DFT results

Compound, Case, Theory, Lowest Wiberg bond order from Bi to the ligand's phenolic O, Highest Wiberg bond order from Bi to the ligand's phenolic O, Lowest Wiberg index between bismuth and an aqua ligand, Greatest Bi–Ow Wiberg index among the water ligands
aqueous-phase [Bi(C6H4O2)(H2O)3]+, "roughly square pyramidal, singlet, ligand bound by 2 phenolic O; ligand, in any protonation state: catecholate", ωB97M-V/SMD//B3LYP-D4 with no outer waters, 0.57, 0.62, 0.20, 0.25